{"formula": "gas-phase dissociation SnCl3(OiPr) → SnCl3 + OiPr", "xc": "ωB97M-V//ωB97X-D3(BJ)", "remark": "not checked against measurements", "ΔE_diss(0 K) [eV]": 3.15}
{"formula": "splitting of a free GeH2 molecule into neutral GeH and H fragments", "xc": "B2GP-PLYP-D3(BJ)//ωB97X-D3(BJ)", "remark": "not checked against measurements", "ΔE_diss(0 K) [eV]": 2.83}
{"formula": "the gas-phase dissociation SiFClBrI → SiFClI + Br", "xc": "B2GP-PLYP-D3(BJ)//ωB97X-D3(BJ)", "remark": "not checked against measurements", "ΔE_diss(0 K) [eV]": 3.86}
{"formula": "cleavage of the Pt(CO)(PH3)–CO bond in gas-phase Pt(CO)2(PH3)", "xc": "r2SCAN-D4//ωB97X-D3(BJ)", "remark": "not checked against measurements", "ΔE_diss(0 K) [eV]": 1.31}
{"formula": "splitting of a free MoO(NH2) molecule into neutral Mo(NH2) and O fragments", "xc": "PBE0-D3(BJ)//ωB97X-D3(BJ)", "remark": "not checked against measurements; a structure keeps a stray imaginary mode", "ΔE_diss(0 K) [eV]": 6.32}
{"formula": "gas-phase dissociation BCl2(OPh) → BCl(OPh) + Cl", "xc": "B2GP-PLYP-D3(BJ)//ωB97X-D3(BJ)", "remark": "not checked against measurements", "ΔE_diss(0 K) [eV]": 5.08}
{"formula": "gas-phase dissociation AlH2(hmds) → AlH(hmds) + H", "case": "hmds: bis(trimethylsilyl)amido", "xc": "ωB97M-V//ωB97X-D3(BJ)", "remark": "not checked against measurements", "ΔE_diss(0 K) [eV]": 3.67}
{"formula": "gas-phase dissociation ZnCpEt → ZnEt + Cp", "xc": "ωB97M-V//ωB97X-D3(BJ)", "remark": "not checked against measurements", "ΔE_diss(0 K) [eV]": 3.06}
{"formula": "splitting of a free SiS2 molecule into neutral SiS and S fragments", "xc": "CCSD(T)//ωB97X-D3(BJ)", "remark": "not checked against measurements", "ΔE_diss(0 K) [eV]": 3.34}
{"formula": "gas-phase dissociation SiH(NHtBu)2 → SiH(NHtBu) + NHtBu", "xc": "r2SCAN-D4//ωB97X-D3(BJ)", "remark": "not checked against measurements", "ΔE_diss(0 K) [eV]": 2.53}
{"formula": "gas-phase dissociation LuMe3 → LuMe2 + CH3", "xc": "PBE0-D3(BJ)//ωB97X-D3(BJ)", "remark": "not checked against measurements", "ΔE_diss(0 K) [eV]": 2.71}
{"formula": "gas-phase dissociation AsMe2(NHMe) → AsMe(NHMe) + CH3", "xc": "ωB97M-V//ωB97X-D3(BJ)", "remark": "not checked against measurements", "ΔE_diss(0 K) [eV]": 2.60}
{"formula": "gas-phase dissociation Ti(MeCp)F3 → Ti(MeCp)F2 + F", "xc": "PBE0-D3(BJ)//ωB97X-D3(BJ)", "remark": "not checked against measurements", "ΔE_diss(0 K) [eV]": 5.22}
{"formula": "splitting of a free WCl3Br molecule into neutral WCl2Br and Cl fragments", "xc": "CCSD(T)//ωB97X-D3(BJ)", "remark": "not checked against measurements", "ΔE_diss(0 K) [eV]": 3.76}
{"formula": "gas-phase dissociation AlH2(OSiMe3) → AlH2 + OSiMe3", "xc": "PBE0-D3(BJ)//ωB97X-D3(BJ)", "remark": "not checked against measurements", "ΔE_diss(0 K) [eV]": 5.51}
{"formula": "the gas-phase dissociation Ta(NtBu)(NH2) → Ta(NH2) + NtBu", "xc": "B2GP-PLYP-D3(BJ)//ωB97X-D3(BJ)", "remark": "not checked against measurements; spin-contaminated", "ΔE_diss(0 K) [eV]": 6.16}
{"formula": "the gas-phase dissociation RuF2(NH2) → RuF(NH2) + F", "xc": "r2SCAN-D4//ωB97X-D3(BJ)", "remark": "not checked against measurements; a ground state's spin is unsure", "ΔE_diss(0 K) [eV]": 4.13}
{"formula": "gas-phase dissociation ZnH(OiPr) → Zn(OiPr) + H", "xc": "r2SCAN-D4//ωB97X-D3(BJ)", "remark": "not checked against measurements", "ΔE_diss(0 K) [eV]": 3.35}
{"formula": "the gas-phase dissociation SnH2Et → SnHEt + H", "xc": "CCSD(T)//ωB97X-D3(BJ)", "remark": "not checked against measurements", "ΔE_diss(0 K) [eV]": 2.00}
{"formula": "gas-phase dissociation InBr3(SMe2) → InBr3 + Me2S", "xc": "PBE0-D3(BJ)//ωB97X-D3(BJ)", "remark": "not checked against measurements", "ΔE_diss(0 K) [eV]": 1.13}
{"formula": "gas-phase dissociation 2-C5F8 → CF3CF2CCCF2 + F", "case": "parent molecule: octafluoro-2-pentyne", "xc": "ωB97M-V//ωB97X-D3(BJ)", "remark": "not checked against measurements", "ΔE_diss(0 K) [eV]": 4.87}
{"formula": "gas-phase dissociation Sn(iPr)(NMe2)3 → Sn(iPr)(NMe2)2 + NMe2", "xc": "ωB97M-V//ωB97X-D3(BJ)", "remark": "not checked against measurements", "ΔE_diss(0 K) [eV]": 2.53}
{"formula": "gas-phase dissociation SnCp2 → SnCp + Cp", "xc": "B2GP-PLYP-D3(BJ)//ωB97X-D3(BJ)", "remark": "not checked against measurements", "ΔE_diss(0 K) [eV]": 2.89}
{"formula": "the gas-phase dissociation RuOI2 → RuI2 + O", "xc": "r2SCAN-D4//ωB97X-D3(BJ)", "remark": "not checked against measurements; a ground state's spin is unsure", "ΔE_diss(0 K) [eV]": 4.76}